r²SCAN+rVV10 gives a top Al atom (originally bonded to 3 F and 3 O) carrying 3 HCOO (the surface has 3 F fewer) on fluorinated α-Al$_2$O$_3$(0001) with 10.2 F/nm² (1.37 nm² cell of a rebuilt version of the surface) (remark: the surface has many rebuilt forms, and lower ones may exist) an outward atomic displacement of Al of 0.07 Å.